Computed values

formula, space group, theory, result
ZrWCo4, F-43m, r2SCAN meta-GGA, modulus of rigidity (G) 81 GPa; Young modulus 215 GPa
Ba5Ta4O14, C2/m, r2SCAN meta-GGA, magnetic moment per atom 0.00 μB/atom
CaRhGe3, Pm-3n, DFT (PBEsol), ρ_calc 6.68 g/cc; electronic DOS g(EF) 0.31 per eV per atom
Ti2Al2C, P-3m1, r2SCAN+rVV10, V/N 14.2 Å³ per atom